Computed values

Y2GaSn (P21/m), (10-1) face by r²SCAN+rVV10 -> electron work function 2.81 eV
TmCo2Ge2 (I4/mmm), (001) face by r²SCAN -> electron work function 3.02 eV
ThFeAl4 (Pmma), (001) face by r²SCAN -> electron work function 3.46 eV
L10 PtZn (P4/mmm), (102) face by r²SCAN -> electron work function 4.68 eV
Hf3Ge (P42/n), (130) face by r²SCAN+rVV10 -> electron work function 3.77 eV
Zr4N3 (C2/m), (201) face by r²SCAN -> electron work function 3.29 eV
B2 TiZn, (310) face by r²SCAN -> electron work function 3.91 eV
TiTaSe (P4/nmm), (001) surface by vdW-DF-cx -> electron work function 4.12 eV